Simulation summary

When the reaction RuCpEt(CO)2 → Ru(C5H5)Et(CO)* + CO (RuCpEt(CO)2 = dicarbonyl(cyclopentadienyl)(ethyl)ruthenium) at a full inhibitor layer of bis(dimethylamino)dimethylsilane (bound by SiMe2(NMe2)2 + H* → SiC4H12N* + C2H7N; 2.1 per nm²) on amorphous SiO2 with 4.1 OH/nm² (1.45 nm² cell) is calculated with r²SCAN+rVV10 (remark: not checked against measurements; from a constrained structure, not a true saddle; one patch of a glass that a learned potential made; the slab has a lower form), the ΔETS (vs. separated reactants) is 2.08 eV, the barrier height measured from the adsorbed state is 2.86 eV and the ΔETS = ETS(with inhibitor) − ETS(without inhibitor), best site on each surface is 0.74 eV. We ran rev-vdW-DF2//r²SCAN+rVV10 on the reaction CoCp(CO)2 → Co(CO)2* + C5H5* (CoCp(CO)2 = dicarbonyl(cyclopentadienyl)cobalt) at a full inhibitor layer of butanethiol (bound by BuSH → C4H9S* + ½ H2; 6.1 per nm²) on bare Cu(111) (1.48 nm² cell) (remark: not checked against measurements; a structure isn't fully relaxed; from a constrained structure, not a true saddle; the inhibitors move aside, over an unknown barrier) and found that its ΔETS (vs. separated reactants) is 6.22 eV, its barrier height measured from the adsorbed state is 6.57 eV and its ΔETS = ETS(with inhibitor) − ETS(without inhibitor), best site on each surface is 6.51 eV. We ran transition-state theory on rev-vdW-DF2//r²SCAN+rVV10 on the reaction O-H* + HfCp(NMe2)3 → O-Hf(C5H5)(NMe2)2* + HNMe2 (HfCp(NMe2)3 = (cyclopentadienyl)tris(dimethylamido)hafnium) at a full inhibitor layer of trimethoxy(phenyl)silane (bound by SiPh(OMe)3 + H* → SiC8H11O2* + CH4O; 2.5 per nm²) on amorphous HfO2 with 6.7 OH/nm² (1.19 nm² cell, gas at 10 Pa) (remark: not checked against measurements; a structure isn't fully relaxed; from a constrained structure, not a true saddle; one patch of a glass that a learned potential made; with estimated vibrations) and found that its lg(k/s⁻¹) for the reaction starting from the adsorbed state, 250 °C is -51.2. When the reaction Hf(NMe2)4 → C8H23HfN4* + H* (by C-H scission; Hf(NMe2)4 = tetrakis(dimethylamido)hafnium) at a full inhibitor layer of tris(dimethylamino)(methyl)silane (bound by SiMe(NMe2)3 → SiC5H15N2* + C2H6N*; 1.3 per nm²) on bare tungsten(110) (1.48 nm² cell, gas at 10 Pa) is calculated with transition-state theory on rev-vdW-DF2//r²SCAN+rVV10 (remark: not checked against measurements; a product has no bond to the surface, and might desorb; an unconfirmed saddle; the inhibitors move aside, over an unknown barrier; with estimated vibrations), the lg(k_rev/s⁻¹), T = 250 °C is 5.5. We ran optB88-vdW//r²SCAN+rVV10 on the reaction TiBr4 → TiBr3* + Br* at a full inhibitor layer of butanethiol (bound by BuSH → C4H9S* + ½ H2; 5.6 per nm²), less one molecule per cell, on clean (100) surface of TiN (1.78 nm² cell) (remark: not checked against measurements; other bonds change too; the inhibitors move aside, over an unknown barrier; the reference layer relaxed to a lower form) and found that its ΔEr for forming the adsorbed products from the non-interacting reactants is -0.45 eV. We ran optB88-vdW//r²SCAN+rVV10 on the reaction [C2H3O2]* + Ru(acac)2(CO)2 → [C2H3O2]Ru(acac)2(CO)* + CO (Ru(acac)2(CO)2 = bis(acetylacetonato)dicarbonylruthenium) at a full inhibitor layer of acetic acid (bound by AcOH → C2H3O2* + ½ H2; 7.6 per nm²) on bare ruthenium(0001) (1.57 nm² cell) (remark: not checked against measurements) and found that its ΔEr for forming the adsorbed products from the non-interacting reactants is 0.81 eV and its reaction energy from the separated reactants to the separated products is 1.11 eV. We ran transition-state theory on r²SCAN+rVV10 on the reaction Si(nPr)(OMe)3 → C6H15O3Si* + H* (by C-H scission, with the H going to the surface's N; Si(nPr)(OMe)3 = trimethoxy(propyl)silane) on clean distorted cubic-phase TaN(100) (1.54 nm² cell, gas at 10 Pa) (remark: this method missed its lab check on sticking probabilities; a structure isn't fully relaxed; the ideal slab's distortion is peculiar to this cell; the product can fall back, so it assumes a further step that takes 1 s; with estimated vibrations) and found that its log10 of the net rate per site in s⁻¹ at 150 °C, ignoring competing reactions is -6.5, its log10 of the net rate per site in s⁻¹ at 250 °C, ignoring competing reactions is -5.5, its log10 of the net rate per site in s⁻¹ at 350 °C, ignoring competing reactions is -4.9 and its log10 of the net rate per site in s⁻¹ at 450 °C, ignoring competing reactions is -4.5.